Simulation summary

* SnSSe (P63mc), on the lattice of WSSe: PBE+D3(BJ) D(E) averaged from about 0.2 eV below to about 0.2 eV above E_F 0.530 states/eV per atom
* ordered Na₀.₅Li₀.₅TiO₂ (C2/m, No. 12): DFT (LDA) D(E) averaged from about 0.2 eV below to about 0.2 eV above E_F 0.440 states/eV per atom
* β-NiGa, biaxial ε_∥ = -2%, (110) plane: DFT-PBE D(E) averaged from about 0.2 eV below to about 0.2 eV above E_F 0.415 states/eV per atom, average band velocity magnitude at E_F 7.383 10⁵ m/s
* TaRu₂Al (P4/mmm, No. 123), strained +1.8% in shear between [100] and [001]: DFT-PBEsol D(E) averaged from about 0.2 eV below to about 0.2 eV above E_F 0.241 states/eV per atom, average band velocity magnitude at E_F 4.525 10⁵ m/s
* ordered HfSi₀.₅Ge₀.₅ (Pmmm, No. 47), in the unit cell of Ti₂SiGe: WC D(E) averaged from about 0.2 eV below to about 0.2 eV above E_F 0.346 states/eV per atom
* CoRuSi₂ (P4mm, No. 99): DFT-r2SCAN D(E) averaged from about 0.2 eV below to about 0.2 eV above E_F 0.535 states/eV per atom, average band velocity magnitude at E_F 3.089 10⁵ m/s
* NaAuCl₂ (Amm2, No. 38), pressure: 3 GPa: DFT-PBEsol D(E) averaged from about 0.2 eV below to about 0.2 eV above E_F 0.076 states/eV per atom
* SiC (Imm2, No. 44): r2SCAN+rVV10 (remark: doubtful) D(E) averaged from about 0.2 eV below to about 0.2 eV above E_F 0.211 states/eV per atom
* ordered Hf₀.₅Ti₀.₅C (R3̄m, No. 166), biaxial ε_∥ = -1.5%, (0001) plane: DFT-PBE D(E) averaged from about 0.2 eV below to about 0.2 eV above E_F 0.149 states/eV per atom, energy difference ΔE with respect to the unstrained lattice 8.950 meV atom⁻¹, avg. in-plane stress (+ = tension) -8.252 GPa
* LuCo₃B₂ (P6/mmm, No. 191), in the unit cell of ScCo₃B₂: DFT (LDA) D(E) averaged from about 0.2 eV below to about 0.2 eV above E_F 0.536 states/eV per atom, largest single-site spin moment (m_max) 0.000 μB
* Ag₃In₃Sn₂ (Pmm2, No. 25), pressure: 1 GPa: DFT-r2SCAN D(E) averaged from about 0.2 eV below to about 0.2 eV above E_F 0.342 states/eV per atom
* NiGe (P6₃/mmc, No. 194): RPBE D(E) averaged from about 0.2 eV below to about 0.2 eV above E_F 0.467 states/eV per atom, average band velocity magnitude at E_F 6.895 10⁵ m/s